Simulation summary

When the band of the symmetric Si-H stretch of SiH2 bonded to Cl and Ge (one mode per cell) at the reacting site after the step SiH2Cl2(g) → SiH2Cl* + Cl* (at two bonded surface atoms (bare Ge and bare Ge)) on (110)-oriented silicon with hydrogen surface termination outside the reaction site (simulation cell of 1.3 nm²) is calculated with rev-vdW-DF2 (remark: the product may have lower forms), the mean length of the stretching bonds is 1.493 Å.
We ran DFT-PBEsol on a substitutional gallium impurity at the aluminum site (Ga_Al) in zinc-blende AlSb (uncharged) and found that its distance from Ga to Sb (the 4 nearest Sb) is 2.65 Å and its stretching force constant between Ga and Sb (the 4 nearest Sb) is 4.8 eV/Å².
We ran r²SCAN+rVV10 on a free-standing (-111) film of 5 cation layers cut from monoclinic (P21/c) ZrO2 (1×2 cell, bare) (remark: not checked against measurements; the k-mesh can miss a band edge) and found that its electron affinity (from the bulk band edge, mean of both faces) is 3.01 eV.
When an isolated system of one neutral chlorine atom and one neutral molybdenum atom (lowest-lying state found, taken as positive with the positive pole at Mo) is calculated with scalar-relativistic r²SCAN, the dipole moment (1.2 Å apart) is -0.64 D, the dipole moment (1.3 Å apart) is 0.01 D, the dipole moment (1.4 Å apart) is 0.72 D, the dipole moment (1.5 Å apart) is 0.79 D, the dipole moment (1.6 Å apart) is 0.93 D and the dipole moment (1.8 Å apart) is 1.53 D.